r²SCAN run on ZrTi2V2N5(110) surface (space group #139), 8.5 Å film finished: surface energy γ = 1.2 J m⁻²
GGA-PBEsol run on Ru3NiAl6(010) surface (space group #38), 6.5 Å film finished: surface energy γ = 2.0 J m⁻²
HSE run on RbHgF2Br (space group P21/m), (110) surface, 3.9 Å film (remark: doubtful: it includes the strain energy of another functional's geometry) finished: surface energy γ = 0.1 J m⁻²
r²SCAN run on Ca3Cu4Ga4 (space group I-43m), (100) surface, 11.2 Å film finished: surface energy γ = 1.3 J m⁻²
MS-PBEl run on WMo2Cr(110) surface (space group #123), 8.7 Å film (remark: doubtful: it includes the strain energy of another functional's geometry) finished: surface energy γ = 3.2 J m⁻²
rigid-ion Morse (force field) run on NiTi2O5(001) surface (space group #63), 14.8 Å film finished: surface energy γ = 1.4 J m⁻²
HSE run on TiCu2Ga (space group Fm-3m), (110) surface, 8.4 Å film (remark: doubtful: it includes the strain energy of another functional's geometry) finished: surface energy γ = 1.8 J m⁻²
r²SCAN run on YNiSiN(100) surface (space group #129), 5.4 Å film finished: surface energy γ = 1.9 J m⁻²
SevenNet-l3i5 (machine-learned potential) run on ScSb(11-20) surface (space group #194), 4.1 Å film finished: surface energy γ = 0.9 J m⁻²
GGA-PBEsol run on Sc3RuAg2(110) surface (space group #123), 4.6 Å film finished: surface energy γ = 1.4 J m⁻²
DFT-LDA run on In4AlP2As3(010) surface (space group #8), 4.2 Å film (remark: doubtful: it includes the strain energy of another functional's geometry) finished: surface energy γ = 0.6 J m⁻²
r2SCAN+rVV10 run on Mg3Hg2Se5(100) surface (space group #119), 6.4 Å film finished: surface energy γ = 0.5 J m⁻²
WC run on Hf2C(11-20) surface (space group #166), 6.5 Å film (remark: doubtful: it includes the strain energy of another functional's geometry) finished: surface energy γ = 3.1 J m⁻²
r²SCAN run on Cs2TaBr2I4(110) surface (space group #12), 19.3 Å film (remark: doubtful: it includes the strain energy of another functional's geometry) finished: surface energy γ = 0.1 J m⁻²
GGA-PBEsol run on BaZn2Al (space group R3m), (11-20) surface, 6.5 Å film finished: surface energy γ = 0.7 J m⁻²
r²SCAN run on TaV5C4(100) surface (space group #12), 18.4 Å film finished: surface energy γ = 2.5 J m⁻²
HSE run on MgHgS2(010) surface (space group #33), 4.1 Å film finished: surface energy γ = 0.3 J m⁻²
HSE run on CaGa4 (space group I4/mmm), (100) surface, 10.8 Å film (remark: doubtful: it includes the strain energy of another functional's geometry) finished: surface energy γ = 0.7 J m⁻²
HSE run on Nb3WMo2 (space group Imma), (001) surface, 20.3 Å film (remark: doubtful: it includes the strain energy of another functional's geometry) finished: surface energy γ = 3.0 J m⁻²
HSE run on Cs2OsO2Cl4 (space group I4/mmm), (100) surface, 7.2 Å film finished: surface energy γ = 0.1 J m⁻²
HSE run on Ca3Al2Si2(100) surface (space group #71), 10.2 Å film (remark: doubtful: it includes the strain energy of another functional's geometry) finished: surface energy γ = 1.2 J m⁻²
HSE run on CsCl-type KF(110) surface, 6.7 Å film finished: surface energy γ = 0.3 J m⁻²
r²SCAN run on AgTeF6(110) surface (space group #225), 9.1 Å film finished: surface energy γ = 0.2 J m⁻²
PET-OMat-S (machine-learned potential) run on CoCu2 (space group I4/mmm), (001) surface, 11.0 Å film finished: surface energy γ = 1.6 J m⁻²
HSE run on NbWMo4(100) surface (space group #35), 7.9 Å film (remark: doubtful: it includes the strain energy of another functional's geometry) finished: surface energy γ = 3.6 J m⁻²
PET-OMat-S (machine-learned potential) run on Pd8AuSn2(001) surface (space group #71), 12.0 Å film finished: surface energy γ = 1.3 J m⁻²
HISS run on V5Ru2(100) surface (space group #12), 13.9 Å film (remark: doubtful: it includes the strain energy of another functional's geometry) finished: surface energy γ = 3.6 J m⁻²
GGA-PBEsol run on Mg2Ir3Sb (space group P-3m1), (10-10) surface, 15.3 Å film finished: surface energy γ = 1.6 J m⁻²
BEEF-vdW run on Pt2Au(110) surface (space group #139), 7.9 Å film (remark: doubtful: it includes the strain energy of another functional's geometry) finished: surface energy γ = 1.4 J m⁻²
GAM run on Cs2NiPo2(100) surface (space group #71), 7.9 Å film (remark: doubtful: it includes the strain energy of another functional's geometry) finished: surface energy γ = 0.2 J m⁻²
N12 run on WSb2S(110) surface (space group #12), 12.5 Å film (remark: doubtful: it includes the strain energy of another functional's geometry) finished: surface energy γ = 0.9 J m⁻²
GGA-PBEsol run on CeTi2O6(11-20) surface (space group #162), 7.6 Å film finished: surface energy γ = 1.1 J m⁻²